Simulation summary

Formula, Space group, Theory, CIE 1976 lightness, "CIELAB a* (+ red, − green)", CIE 1976 b* coordinate, Metric chroma C*ab
Ir2AuIn4, R-3m, DFT (r2SCAN), 79, 0.00, -1, 1
Be1 Sb2 Ti6, P-62m, DFT (r2SCAN), 75, 2, -1, 2